First-principles data

At the r2SCAN level, Au at the Σ13 (431)[-111] symmetric tilt grain boundary in bcc Mo (one solute atom per 1.01 nm²) (remark: this method missed its lab check) shows a minimum segregation energy over all sites, relative to a substitutional site in bulk Mo (negative if bound) of -0.80 eV.